According to PBEsol on r2SCAN+rVV10 geometries, SrZrO$_3$ perovskite ((001) film at +3% biaxial strain, space group Pnma, pseudocubic axes a ≤ b) (remark: not checked against measurements) has a mean Sr Born charge Z* parallel to a of 2.53 e, an average Sr Born charge Z* parallel to b of 2.53 e, an average dynamical effective charge of strontium in the c direction of 2.42 e, a mean Zr Born charge Z* parallel to a of 5.85 e, an average Zr Born charge Z* parallel to b of 5.85 e and an average dynamical effective charge of zirconium in the c direction of 6.12 e.